Computed values

## cubic YPdP (space group F-43m, #216)
DFT (PBEsol) results
single-crystal elastic constant C44: 40.07 GPa
νH: 0.358
longitudinal sound velocity vl (polycrystalline): 5.032 km/s
vt (polycrystal): 2.365 km/s
Debye temperature from elastic wave velocities: 293.8 K

## rhombohedral ordered In0.4Ga0.6P0.2As0.8 (space group R3m, #160)
PET-MAD-S 1.6 (machine-learned potential) results
single-crystal elastic constant C44: 30.68 GPa
νH: 0.264
hardness (Vickers, empirical estimate): 5.164 GPa
longitudinal sound velocity vl (polycrystalline): 4.522 km/s
vt (polycrystal): 2.562 km/s
Debye temperature from elastic wave velocities: 291.9 K

## trigonal TiMoSi2C4 (space group P3m1, #156)
PET-OMat-S (machine-learned potential) results
single-crystal elastic constant C44: 44.21 GPa
νH: 0.329
longitudinal sound velocity vl (polycrystalline): 7.964 km/s
vt (polycrystal): 4.018 km/s
Debye temperature from elastic wave velocities: 588.7 K

## rhombohedral Lu2ZnTiO6 (space group R-3, #148)
SevenNet-0 (machine-learned potential) results
single-crystal elastic constant C44: 48.08 GPa
νH: 0.308
longitudinal sound velocity vl (polycrystalline): 5.046 km/s
vt (polycrystal): 2.658 km/s
Debye temperature from elastic wave velocities: 386.7 K

## tetragonal Sr2PtZnN (space group P4/mmm, #123)
MACE-MPA-0 (machine-learned potential) results
single-crystal elastic constant C44: 20.86 GPa
νH: 0.287
longitudinal sound velocity vl (polycrystalline): 3.522 km/s
vt (polycrystal): 1.926 km/s
Debye temperature from elastic wave velocities: 224.3 K

## trigonal Ca2RuZn6 (space group P-3m1, #164)
SevenNet-l3i5 (machine-learned potential) results
single-crystal elastic constant C44: 20.74 GPa
νH: 0.371
longitudinal sound velocity vl (polycrystalline): 3.781 km/s
vt (polycrystal): 1.713 km/s
Debye temperature from elastic wave velocities: 217.3 K

## tetragonal LaPd4In2 (space group I4/mmm, #139)
PET-MAD-S 1.6 (machine-learned potential) results
single-crystal elastic constant C44: 28.52 GPa
νH: 0.361
longitudinal sound velocity vl (polycrystalline): 3.918 km/s
vt (polycrystal): 1.828 km/s
Debye temperature from elastic wave velocities: 228.8 K

## trigonal ordered Hf0.8Zr0.2S1.2Se0.8 (space group P3m1, #156)
PET-MAD-S 1.6+D3(BJ) (machine-learned potential) results
single-crystal elastic constant C44: 8.27 GPa
νH: 0.237

## trigonal ordered Ge0.6Sn0.4SSe (space group P3m1, #156)
rVV10 results
single-crystal elastic constant C44: 8.38 GPa
νH: 0.305

## cubic HfNiZn2 (space group F-43m, #216)
DFT (PBEsol) results
single-crystal elastic constant C44: 71.49 GPa
νH: 0.367
longitudinal sound velocity vl (polycrystalline): 4.323 km/s
vt (polycrystal): 1.979 km/s
Debye temperature from elastic wave velocities: 274.4 K

## tetragonal Ni2CuAl4 (space group I4/mmm, #139)
SevenNet-l3i5 (machine-learned potential) results
single-crystal elastic constant C44: 70.35 GPa
νH: 0.348
longitudinal sound velocity vl (polycrystalline): 6.436 km/s
vt (polycrystal): 3.104 km/s
Debye temperature from elastic wave velocities: 434.6 K

## ZrRh2Au (space group P4/mmm)
PET-OMat-S (machine-learned potential) results
single-crystal elastic constant C44: 108.9 GPa
νH: 0.290
longitudinal sound velocity vl (polycrystalline): 4.935 km/s
vt (polycrystal): 2.683 km/s
Debye temperature from elastic wave velocities: 351.5 K

## rhombohedral Rb2K2HgP2 (space group R-3m, #166)
PET-MAD-S 1.6+D3(BJ) (machine-learned potential) results
single-crystal elastic constant C44: 4.52 GPa
νH: 0.326
longitudinal sound velocity vl (polycrystalline): 2.916 km/s
vt (polycrystal): 1.480 km/s
Debye temperature from elastic wave velocities: 148.4 K

## trigonal HfSnS2Se2 (space group P-3m1, #164)
rev-vdW-DF2 results
single-crystal elastic constant C44: 11.37 GPa
νH: 0.227

## Ca2BN2Cl (space group R-3m)
PET-OMAD-S (machine-learned potential) results
single-crystal elastic constant C44: 8.47 GPa
νH: 0.356
longitudinal sound velocity vl (polycrystalline): 5.822 km/s
vt (polycrystal): 2.755 km/s
Debye temperature from elastic wave velocities: 357.8 K

## rhombohedral NaMg2Cd2P3 (space group R-3m, #166)
MACE-MPA-0 (machine-learned potential) results
single-crystal elastic constant C44: 16.12 GPa
νH: 0.307
longitudinal sound velocity vl (polycrystalline): 4.503 km/s
vt (polycrystal): 2.378 km/s
Debye temperature from elastic wave velocities: 281.1 K

## trigonal AgHgBiF6 (space group P3, #143)
SevenNet-l3i5 (machine-learned potential) results
single-crystal elastic constant C44: 14.69 GPa
νH: 0.410
longitudinal sound velocity vl (polycrystalline): 3.453 km/s
vt (polycrystal): 1.346 km/s
Debye temperature from elastic wave velocities: 187.0 K

## Co4Zn (space group I4/m)
PET-OMat-S (machine-learned potential) results
single-crystal elastic constant C44: 109.7 GPa
νH: 0.327
longitudinal sound velocity vl (polycrystalline): 5.449 km/s
vt (polycrystal): 2.765 km/s
Debye temperature from elastic wave velocities: 410.6 K

## MgAu2SnTe4 (space group I-4)
DFT (PBEsol) results
single-crystal elastic constant C44: 18.40 GPa
νH: 0.373
longitudinal sound velocity vl (polycrystalline): 3.114 km/s
vt (polycrystal): 1.401 km/s
Debye temperature from elastic wave velocities: 147.8 K

## stannite Cu2HgGeTe4 (space group I-42m)
DFT (PBEsol) results
single-crystal elastic constant C44: 29.59 GPa
νH: 0.326
longitudinal sound velocity vl (polycrystalline): 3.488 km/s
vt (polycrystal): 1.771 km/s
Debye temperature from elastic wave velocities: 194.7 K

## tetragonal CaPdZnGa2 (space group I-4m2, #119)
PET-OMat-S (machine-learned potential) results
single-crystal elastic constant C44: 10.90 GPa
νH: 0.402
longitudinal sound velocity vl (polycrystalline): 3.751 km/s
vt (polycrystal): 1.519 km/s
Debye temperature from elastic wave velocities: 190.0 K

## cubic ordered Ta0.5Nb0.5W (space group Fm-3m, #225)
optB88-vdW results
single-crystal elastic constant C44: 68.96 GPa
νH: 0.352
longitudinal sound velocity vl (polycrystalline): 4.734 km/s
vt (polycrystal): 2.261 km/s
Debye temperature from elastic wave velocities: 294.6 K

## In2Ga5P7 (space group R3m)
MACE-MPA-0+D3(BJ) (machine-learned potential) results
single-crystal elastic constant C44: 31.47 GPa
νH: 0.297
hardness (Vickers, empirical estimate): 5.537 GPa
longitudinal sound velocity vl (polycrystalline): 5.419 km/s
vt (polycrystal): 2.914 km/s
Debye temperature from elastic wave velocities: 346.5 K

## hexagonal SrAu3Zn2 (space group P6/mmm, #191)
SevenNet-0 (machine-learned potential) results
single-crystal elastic constant C44: 19.57 GPa
νH: 0.395
longitudinal sound velocity vl (polycrystalline): 3.183 km/s
vt (polycrystal): 1.329 km/s
Debye temperature from elastic wave velocities: 163.0 K

## hexagonal YRh3Ga2 (space group P6/mmm, #191)
DFT (PBEsol) results
single-crystal elastic constant C44: 85.67 GPa
isotropically averaged Drude plasma energy: 4.861 eV
in-plane Drude plasma frequency: 2.980 eV
Drude plasma frequency for light polarized along c: 7.290 eV
orientation-averaged ρλ product: 13.01 10⁻¹⁶ Ω m²
basal-plane resistivity scaling figure of merit (ρ0λ): 25.26 10⁻¹⁶ Ω m²

## Al3NPSb (space group P3m1)
DFT (PBEsol) results
single-crystal elastic constant C44: 20.67 GPa
isotropically averaged Drude plasma energy: 3.722 eV
in-plane Drude plasma frequency: 4.074 eV
orientation-averaged ρλ product: 24.50 10⁻¹⁶ Ω m²
basal-plane resistivity scaling figure of merit (ρ0λ): 21.38 10⁻¹⁶ Ω m²
product of resistivity and electron mean free path along the c direction: 34.60 10⁻¹⁶ Ω m²

## ZnY2ScN (space group P4/mmm)
PET-OMAD-S (machine-learned potential) results
single-crystal elastic constant C44: 65.10 GPa
νH: 0.214
longitudinal sound velocity vl (polycrystalline): 5.856 km/s
vt (polycrystal): 3.534 km/s
Debye temperature from elastic wave velocities: 433.1 K

## hexagonal ordered Ta2Ga0.5In0.5C (space group P-6m2, #187)
PET-OMat-S (machine-learned potential) results
single-crystal elastic constant C44: 121.7 GPa
νH: 0.259
longitudinal sound velocity vl (polycrystalline): 4.957 km/s
vt (polycrystal): 2.828 km/s
Debye temperature from elastic wave velocities: 378.4 K

## rhombohedral Cd7S5Se2 (space group R3m, #160)
Stillinger-Weber (force field) results
single-crystal elastic constant C44: 35.56 GPa
νH: 0.233
longitudinal sound velocity vl (polycrystalline): 4.632 km/s
vt (polycrystal): 2.732 km/s
Debye temperature from elastic wave velocities: 305.7 K

## CdLaCuGa2 (space group I-4m2)
MACE-MPA-0 (machine-learned potential) results
single-crystal elastic constant C44: 43.59 GPa
νH: 0.277
longitudinal sound velocity vl (polycrystalline): 4.017 km/s
vt (polycrystal): 2.230 km/s
Debye temperature from elastic wave velocities: 267.6 K

## Ti2FeH2 (space group I4/mmm)
PET-OMat-S (machine-learned potential) results
single-crystal elastic constant C44: 65.66 GPa
νH: 0.313
longitudinal sound velocity vl (polycrystalline): 6.896 km/s
vt (polycrystal): 3.597 km/s
Debye temperature from elastic wave velocities: 564.5 K

## tetragonal Ba3In2Zn (space group P4/mmm, #123)
DFT (PBEsol) results
single-crystal elastic constant C44: 23.18 GPa
isotropically averaged Drude plasma energy: 3.990 eV
in-plane Drude plasma frequency: 4.095 eV
Drude plasma frequency for light polarized along c: 3.773 eV
orientation-averaged ρλ product: 17.18 10⁻¹⁶ Ω m²
basal-plane resistivity scaling figure of merit (ρ0λ): 15.79 10⁻¹⁶ Ω m²